Compound, Symmetry, experiment, Method, Remark, Result
CsSrF3, Pm-3m, -, r²SCAN, -, ε_inf 2.16; vibrational part of the static dielectric constant 21.3; refractive index (RI) 1.47; birefringence 0.000; R (below E_g) 0.036; electronic dipole polarizability 7.21 Å³ per formula unit
NiAs2O4, P42/mbc, -, r²SCAN+U and HSE06, -, ε_inf 3.91; vibrational part of the static dielectric constant 4.17; refractive index (RI) 1.98; birefringence 0.133; R (below E_g) 0.108; electronic dipole polarizability 11.3 Å³ per formula unit
P, Pm, "P (black phosphorus, Cmce): size of the birefringence 0.245 (at 520 nm); P (white, I-43m): refractive index 2.093 (at 657 nm)", r²SCAN and r²SCAN+rVV10, -, ε_inf 7.81; vibrational part of the static dielectric constant 0.11; refractive index (RI) 2.79; birefringence 1.252; R (below E_g) 0.224; electronic dipole polarizability 4.09 Å³ per formula unit
PtS, P42/mmc, -, r²SCAN, -, ε_inf 12.8; vibrational part of the static dielectric constant 0.86; refractive index (RI) 3.58; birefringence 0.726; R (below E_g) 0.318; electronic dipole polarizability 7.11 Å³ per formula unit
BiAuSeS, R3m, -, HSE, -, ε_inf 8.84; refractive index (RI) 2.97; birefringence 0.024; R (below E_g) 0.247; electronic dipole polarizability 20.6 Å³ per formula unit
Ca11Mn2N10, Cm, -, HSE, -, ε_inf 5.08; refractive index (RI) 2.25; birefringence 0.232; R (below E_g) 0.149; electronic dipole polarizability 55.6 Å³ per formula unit
half-Heusler VRuSb, F-43m, -, HSE, -, ε_inf 21.9; refractive index (RI) 4.68; birefringence 0.000; R (below E_g) 0.420; electronic dipole polarizability 11.3 Å³ per formula unit
CuGaF6, R-3, -, HSE, -, ε_inf 2.93; refractive index (RI) 1.71; birefringence 0.040; R (below E_g) 0.069; electronic dipole polarizability 8.31 Å³ per formula unit
MgGa2S4, C2/c, -, r²SCAN, -, ε_inf 5.15; vibrational part of the static dielectric constant 4.13; refractive index (RI) 2.27; birefringence 0.078; R (below E_g) 0.151; electronic dipole polarizability 20.4 Å³ per formula unit
K3NaTh2O6, C2/c, -, HSE, -, ε_inf 3.07; refractive index (RI) 1.75; birefringence 0.107; R (below E_g) 0.075; electronic dipole polarizability 20.8 Å³ per formula unit
C40 MoSi2, -, MoSi2 (I4/mmm): refractive index 4.732 (along c), r²SCAN, -, ε_inf 25.5; vibrational part of the static dielectric constant 26.6; refractive index (RI) 5.05; birefringence 0.278; R (below E_g) 0.448; electronic dipole polarizability 8.49 Å³ per formula unit
Li2CuW2O8, P-1, -, HSE, -, ε_inf 4.16; refractive index (RI) 2.04; birefringence 0.183; R (below E_g) 0.117; electronic dipole polarizability 17.0 Å³ per formula unit
LaY7O12, I212121, -, HSE, -, ε_inf 3.54; refractive index (RI) 1.88; birefringence 0.004; R (below E_g) 0.094; electronic dipole polarizability 33.6 Å³ per formula unit
Zn2MnSe3, Cc, -, r²SCAN and PBEsol+U, -, ε_inf 6.89; vibrational part of the static dielectric constant 2.92; refractive index (RI) 2.62; birefringence 0.006; R (below E_g) 0.201; electronic dipole polarizability 22.3 Å³ per formula unit
MgVF6, P-1, -, HSE, -, ε_inf 2.25; refractive index (RI) 1.50; birefringence 0.012; R (below E_g) 0.040; electronic dipole polarizability 7.03 Å³ per formula unit
Li4GeO4, Cmcm, -, HSE, -, ε_inf 2.73; refractive index (RI) 1.65; birefringence 0.034; R (below E_g) 0.061; electronic dipole polarizability 7.48 Å³ per formula unit
Mg(VO)2(PO4)2, C2/m, -, r²SCAN+U and HSE06, -, ε_inf 3.07; vibrational part of the static dielectric constant 4.16; refractive index (RI) 1.75; birefringence 0.090; R (below E_g) 0.075; electronic dipole polarizability 17.1 Å³ per formula unit
Ba2SrO3, Immm, -, r²SCAN, -, ε_inf 3.79; vibrational part of the static dielectric constant 36.1; refractive index (RI) 1.95; birefringence 0.012; R (below E_g) 0.103; electronic dipole polarizability 13.7 Å³ per formula unit
Ca4(CN2)N2, Pnma, -, r²SCAN, -, ε_inf 4.58; vibrational part of the static dielectric constant 10.2; refractive index (RI) 2.14; birefringence 0.080; R (below E_g) 0.132; electronic dipole polarizability 18.2 Å³ per formula unit
CoSi(BO3)2, R-3, -, r²SCAN+U and HSE06, -, ε_inf 3.28; vibrational part of the static dielectric constant 5.03; refractive index (RI) 1.81; birefringence 0.083; R (below E_g) 0.083; electronic dipole polarizability 8.48 Å³ per formula unit
Cs3Fe2F9, P63/mmc, -, r²SCAN+U and HSE06, -, ε_inf 2.28; vibrational part of the static dielectric constant 4.52; refractive index (RI) 1.51; birefringence 0.010; R (below E_g) 0.041; electronic dipole polarizability 18.4 Å³ per formula unit
BaMn2O3, Immm, -, r²SCAN+U and HSE06, -, ε_inf 4.27; vibrational part of the static dielectric constant 14.3; refractive index (RI) 2.07; birefringence 0.017; R (below E_g) 0.121; electronic dipole polarizability 10.6 Å³ per formula unit
Gd4TiO4Se4, C2/m, -, HSE, -, ε_inf 6.62; refractive index (RI) 2.57; birefringence 0.570; R (below E_g) 0.194; electronic dipole polarizability 39.9 Å³ per formula unit
ErBi2O4Br, P4/mmm, -, HSE, -, ε_inf 5.12; refractive index (RI) 2.26; birefringence 0.151; R (below E_g) 0.150; electronic dipole polarizability 19.0 Å³ per formula unit
tetragonal HfF4, -, HfF4 (C2/c): size of the birefringence 0.04 (at 589 nm), r²SCAN, -, ε_inf 2.61; vibrational part of the static dielectric constant 6.97; refractive index (RI) 1.62; birefringence 0.001; R (below E_g) 0.055; electronic dipole polarizability 4.95 Å³ per formula unit
FeInAlF6, C2, -, r²SCAN+U and HSE06, -, ε_inf 2.35; vibrational part of the static dielectric constant 10.1; refractive index (RI) 1.53; birefringence 0.005; R (below E_g) 0.044; electronic dipole polarizability 10.5 Å³ per formula unit
MoTeO6, R-3, -, r²SCAN, -, ε_inf 6.30; vibrational part of the static dielectric constant 47.6; refractive index (RI) 2.51; birefringence 0.071; R (below E_g) 0.185; electronic dipole polarizability 14.7 Å³ per formula unit
CsBr2F, P4/mmm, -, HSE, -, ε_inf 3.13; refractive index (RI) 1.77; birefringence 0.673; R (below E_g) 0.077; electronic dipole polarizability 12.8 Å³ per formula unit
MgSnF4, C2/c, -, r²SCAN, has imaginary modes, ε_inf 2.87; refractive index (RI) 1.70; birefringence 0.079; R (below E_g) 0.067; electronic dipole polarizability 7.63 Å³ per formula unit; highest polar LO phonon frequency 558 cm-1
Li4TaN3, Ibca, -, HSE, -, ε_inf 4.65; refractive index (RI) 2.16; birefringence 0.088; R (below E_g) 0.134; electronic dipole polarizability 10.9 Å³ per formula unit
Dy2O2(CN2), P-3m1, -, HSE, -, ε_inf 3.69; refractive index (RI) 1.92; birefringence 0.289; R (below E_g) 0.099; electronic dipole polarizability 10.9 Å³ per formula unit
Pb2As3O6Br, P21/m, -, r²SCAN, -, ε_inf 4.16; vibrational part of the static dielectric constant 21.4; refractive index (RI) 2.04; birefringence 0.110; R (below E_g) 0.117; electronic dipole polarizability 28.2 Å³ per formula unit